First-principles data

1. vacant In site with 3 hydrogen atoms introduced, located close to where amorphous Al₂O₃ meets the (001) face of bixbyite In₂O₃, 3.7 Å inside the bixbyite In₂O₃ layer, measured from interface 1: HISS (remark: one site in one model; the same calculation in HSE06 missed its lab check) EV-referenced ε(+1/0) of bixbyite In₂O₃ 1.11 eV